First-principles data

According to rVV10, orthorhombic O4 S1 Sn1 in Pnma (at 9 GPa) has a theoretical VBM–CBM gap of 3.5 eV.